At the DFT-HSE06 level, triclinic C30H34P2S2 [No. 1] shows a computed smallest valence-to-conduction band separation at the same k-point of 2.77 eV and a computed band gap with SOC of 2.73 eV.